Computed values

When SiSn (P63mc) (at 2 GPa) is calculated with r2SCAN, the enthalpy relative to the I-4m2 structure is -239.7 meV/atom.
When WTaO4 (I-4m2) (at 12 GPa, started as F222) is calculated with MACE-MPA-0 (machine-learned potential), the enthalpy relative to the I-4m2 structure is 0.000 meV/atom.